Computed values

Rb2TlAg2Br7 (space group I4/mmm) by r2SCAN+rVV10 => computed band gap 0.0 eV
Li4SnVO6 (space group #5) by HSE => computed band gap 2.9 eV
Cs2Cu2F7 (space group #12) by HSE => computed band gap 1.1 eV
C10H10Br2CdN2 (space group #58) by HSE => computed band gap 4.0 eV